DFT results

compound  case  functional  remark  Arrhenius activation energy referenced to the adsorbed state at 250 °C [eV]  log10 of the rate constant from the adsorbed state in s⁻¹ at 250 °C  log10 of the backward rate constant (s⁻¹) at 250 °C  log10 of the one-way (forward) rate per site in s⁻¹ at 250 °C, with no reverse reaction
methylated amorphous SiO2 with 2.8 × 10¹⁴ Si-CH3/cm² and 1.4 × 10¹⁴ OH/cm² (SiOCH model)  reaction BuSH → SBu* + H* (by S-H scission, opening one of the surface's Si-O bonds; BuSH = butanethiol), 1.45 nm² surface unit cell, gas-phase pressure of 10 Pa  transition-state theory on rev-vdW-DF2//r2SCAN+rVV10  this method missed its lab check on sticking probabilities; one patch of a glass that a learned potential made; the slab may have a lower form  1.37  -1.6  5.1  -8.1